Simulation summary

PET-OMAD-S (machine-learned potential) gives TaTi2W2Mo (space group Amm2) a compression modulus of 191 GPa.
r2SCAN meta-GGA gives cubic antiperovskite SnSr3O a compression modulus of 49 GPa.
GGA-PBEsol predicts that CSi5 (space group P3m1) has a compression modulus of 102 GPa.
PET-MAD-S 1.6 (machine-learned potential) predicts that Ba4SSe3 (space group Pmmm) has a compression modulus of 41 GPa.